B20 chromium monogermanide | DFT (PBEsol) | N(E) within ~0.2 eV of EF 0.977 states/eV per atom | spin polarization near the Fermi level 28.12 % | largest on-site spin moment 0.741 μB
MoTaC2 (space group P63/mmc), on the lattice of MoVC2 | HSE06 hybrid DFT | N(E) within ~0.2 eV of EF 0.352 states/eV per atom
Sc4In2CN (space group P-3m1) | DFT (PBEsol) | N(E) within ~0.2 eV of EF 0.542 states/eV per atom | modulus of rigidity (Hill average) 65.04 GPa | isotropic Young's modulus in the Voigt–Reuss–Hill (VRH) scheme 160.1 GPa | elastic stiffness coefficient c11 199.6 GPa | elastic stiffness coefficient c12 63.34 GPa | elastic stiffness coefficient c13 42.95 GPa
BaAu2Ga2 (space group I4/mmm) | r2SCAN meta-GGA | N(E) within ~0.2 eV of EF 0.532 states/eV per atom